DFT results

Formula, Symmetry, System, Theory, E_onset (α = 10 μm⁻¹) [eV], Reflectivity at 589 nm [%], 589 nm refractive index, Imaginary part of the refractive index at 589 nm, 193 nm refractive index, Imaginary part of the refractive index at 193 nm, observed
cubic CdSe (cadmium selenide), "I-43m, no. 217", -, GW (G0W0 from HSE06), 3.218, 16.04, 2.336, 0.000, 2.372, 1.575, CdSe (P63mc): refractive index = 2.42 (wavelengths above 8 um)
CBrN, I4mm, at 2 GPa, HSE06+D3, 7.165, 6.514, 1.685, 0.000, 2.122, 0.001, -